C54 TiSi2 [Fddd], Ag substituting for Ti, 1 in 12 by r²SCAN-L -> density of states within about 0.4 eV of the Fermi level 0.365 states/eV per atom
Al4MgSr(10-10) slab [P6/mmm], 8.0 Å film by r²SCAN+SOC (remark: doubtful) -> density of states within about 0.2 eV of the Fermi level 0.463 states/eV per atom
ordered WSTe0.5Se0.5 [Imm2] by r²SCAN+D3(BJ) -> mean distance from Te to its 3 nearest neighbours 2.698 Å
ordered MoS1.5Se0.5 [Pmc21] by r²SCAN+D3(BJ) -> lattice constant a 3.201 Å, lattice constant b 5.540 Å, lattice constant c 12.55 Å
PtNi3S4 [Fmmm] by DFT (r2SCAN) -> mean distance from Ni to its 4 nearest neighbours 2.196 Å
Zr3Lu4O12 [P-1], neutral Zr vacancy (site 1 of 2), 38-atom cell by hybrid DFT (HSE06) (remark: doubtful: two programs disagree under PBEsol) -> calculated widest gap near the Fermi level 2.885 eV, net spin moment of the cell 4 μB, largest spin moment on one atom 0.835 μB
Ru4Sb3AsS4 [P1] by DFT-PBEsol -> mean electron effective mass 0.79 electron masses
Ta2Zr4Si5 [C2/m] by DFT-PBEsol -> transverse speed of sound in a polycrystal 2.566 km/s, elastic Debye temperature 319.6 K
La6SbBi5 [C2/m] by r²SCAN+D4 -> density of states within about 0.4 eV of the Fermi level 0.120 states/eV per atom
PtCuAl2 [Fm-3m], neutral Pt vacancy, 32-atom cell, from the pure elements by DFT (LDA) (remark: doubtful: it includes the strain energy of another functional's geometry) -> formation energy 3.04 eV
WAl5 [P6322], Ru substituting for W, 1 in 6 by r²SCAN+rVV10 -> substitution energy -0.79 eV
AuBaSbSe3 [P21/m], Mg incorporated on the Sb sublattice, 1 in 4 by DFT (r2SCAN) -> lattice constant a 8.721 Å, lattice constant b 4.190 Å, lattice constant c 10.96 Å, mean distance from the doped site to its 5 nearest neighbours 2.799 Å, change in volume per atom 2.171 %
Al3Ru6TaTi2 [P-3m1], neutral Ti vacancy, 36-atom cell, from the pure elements by PET-OMAD-S (machine-learned potential) -> formation energy 5.25 eV
Ba2IrO3 [Immm], (100) surface, 7.7 Å film by r²SCAN+rVV10 -> surface energy 1.39 J/m²
CePdP [P63/mmc], B substituting for P, 1 in 8 by DFT-PBEsol -> density of states within about 0.4 eV of the Fermi level 2.648 states/eV per atom, net spin moment of the cell 5.915 μB, largest spin moment on one atom 0.674 μB
BaPbUCoO6 [F-43m] by hybrid DFT (HSE06) (remark: doubtful) -> density of states within about 0.4 eV of the Fermi level 0.341 states/eV per atom, spin polarisation near the Fermi level -99.96 %
Sc2Ba2O5 [Pbam], S incorporated on the O sublattice (site 2 of 3), 1 in 20 by DFT-PBEsol -> substitution energy 3.17 eV
ordered Sc3In0.25Al0.75 [P4/mmm], Ge incorporated on the Al sublattice (site 2 of 2), 1 in 6 by GAM (remark: doubtful: it includes the strain energy of another functional's geometry) -> substitution energy -0.33 eV
Al2GaNi4Y(11-20) slab [R-3m], 6.0 Å film by optPBE-vdW -> density of states within about 0.2 eV of the Fermi level 0.640 states/eV per atom
AlHf4C2Se(11-20) slab [P-6m2], 6.6 Å film by HISS -> work function 3.47 eV
BiSnFe2O6 [R3], Co incorporated on the Fe sublattice (3-fold site), 1 in 8 by DFT (r2SCAN) (remark: not the ground state) -> density of states within about 0.4 eV of the Fermi level 0.325 states/eV per atom, spin polarisation near the Fermi level -99.98 %, net spin moment of the cell 35 μB, largest spin moment on one atom 3.892 μB
Al2Nb3 [P4/mbm] by DFT-PBEsol -> lowest optical phonon at the zone centre (negative if imaginary) 101.2 cm⁻¹
TiBr2I [Ama2] by r²SCAN+D3(BJ) -> density of states within about 0.4 eV of the Fermi level 0.643 states/eV per atom, largest spin moment on one atom 0.136 μB
YHBrI [P63mc], 2D slab, 3 layers by DFT (LDA) (remark: doubtful) -> ionization potential 5.82 eV